Q: What does r2SCAN+rVV10 give for atomic S adsorbed on hydroxylated α-Al2O3(0001), with 15.3 bridging OH per nm² (coverage of 0.73 × 10¹⁴ cm⁻²)?
A: The total Bader charge summed over the adsorbate atoms, net of nuclear charge is -0.21 e, the vacuum level shift upon adsorption is 0.68 eV and the absolute Hirshfeld spin moment of the adsorbate is 0.00 μB.

Task: estimate the optB88-vdW//r2SCAN+rVV10 result for HfCl4 adsorbed on a full inhibitor layer of methanesulfonic acid (bound by MeSO3H + OH* → CH3SO3* + H2O; 3.4 per nm²) on a-SiO2 with an OH site density of 4.1 sites/nm² (cell footprint 1.45 nm²) (remark: not checked against measurements; one patch of a glass that a learned potential made; the slab has a lower form).
Answer: molecular ΔE_ads (negative for binding) -1.27 eV